Simulation summary

formula & space group & method & result \\
\hline
Sr3SiP4 & Pnma & r2SCAN + SOC & valence-band spin-splitting energy 0.00 meV; α (VB spin splitting) 0.00 eV Å; spin splitting Δ$_{CB}$ 0.00 meV; SOC-induced spin-splitting parameter α (conduction band) 0.00 eV Å \\
MoWTa & I4mm, No. 107 & r²SCAN & theoretical band gap E$_g$ 0.0 eV \\
Mg5ZrAg6 & Immm & r²SCAN & average atomic basin volume of magnesium from Bader analysis 6.4 Å3; average atomic basin volume of zirconium from Bader analysis 15.9 Å3; average atomic basin volume of silver from Bader analysis 29.1 Å3 \\
Mn2Ti3S8 & C2/m & HSE & theoretical band gap E$_g$ 0.7 eV \\
C10H15ClN4OSZn & P-1 & r2SCAN+rVV10 & volume 10 Å^3/atom \\
PuY$_2$Cs$_3$Te$_6$ & C2/m, No. 12 & r2SCAN+rVV10 & Cs 5p orbital occupancy per atom 6.0; centre of gravity of the occupied Cs 5p states with respect to the top of the valence band -9.03 eV; Y 4d orbital occupancy per atom 1.8; Pu 6d orbital occupancy per atom 2.1; Pu 5f orbital occupancy per atom 5.3; centre of gravity of the occupied Pu 5f states with respect to the top of the valence band -0.75 eV \\
La$_4$As$_2$PTe & P2/m, No. 10 & r2SCAN+rVV10 & 400–700 nm absorption cross section per volume of a sphere in water in the small-particle limit 9.6 μm²/μm³; 700–1350 nm absorption cross section per volume of a sphere in water in the small-particle limit 4.9 μm²/μm³ \\
Sn$_2$BeBr$_6$ & C2/c, No. 15 & r2SCAN+rVV10 & average net Bader charge per Be atom 1.69 e; average net Bader charge per Sn atom 1.18 e; average net Bader charge per Br atom -0.67 e \\
YbIr3B2 & P6/mmm & r²SCAN & volume 13 Å^3/atom \\
Sr2Rh2CuGe3 & Amm2 & r²SCAN & strontium 4d density of states at the Fermi energy per eV per strontium atom 0.49; rhodium 4d density of states at the Fermi energy per eV per rhodium atom 0.45; copper 3d density of states at the Fermi energy per eV per copper atom 0.13; germanium 4s density of states at the Fermi energy per eV per germanium atom 0.054; germanium 4p density of states at the Fermi energy per eV per germanium atom 0.50 \\
Co$_2$HfMg & P4/mmm, No. 123 & r²SCAN & bare conduction-electron plasma energy E$_p$ 3.63 eV; smallest principal Drude plasma energy ħω_p 2.47 eV; lowest bulk plasmon energy 14.24 eV; absorptance averaged over the solar spectrum in the opaque limit 47 %; T$_{lum}$ (film thickness 10 nm) 21 %; spectral width of the hyperbolic regime 0.00 eV \\
Bi$_3$AsSe$_2$ & C2/c, No. 15 & r2SCAN+rVV10 & worst-axis ρ$_{0λ}$ 19.0 ×10⁻¹⁶ Ω m² \\